According to DFT (r2SCAN), AgNb5 (space group Cmmm) (ε_[100] = +1.5%, uniaxial) has a volume of 18 Å³/atom.
According to DFT-PBEsol, Y2C3N6 (space group C2/m) has a bulk modulus K of 109 GPa.
At the DFT (r2SCAN) level, YLuNi2Sb2 (space group P-4m2) (1 + 1 superlattice) shows a direction-averaged lattice contribution to the thermal conductivity at room temperature of 6.559 W m⁻¹ K⁻¹, a κL perpendicular to c at room temperature of 6.590 W m⁻¹ K⁻¹, a lattice thermal conductivity κL along c at room temperature of 6.495 W m⁻¹ K⁻¹ and a mean phonon thermal conductivity κph at room temperature, excluding phonon-isotope scattering of 6.667 W m⁻¹ K⁻¹.
At the hybrid DFT (HSE06) level, Al3BN2As2 (space group P3m1) (in the unit cell of Al3BN2P2) shows a lowest optical-branch frequency at the BZ center (negative for an imaginary mode) of 54.74 1/cm.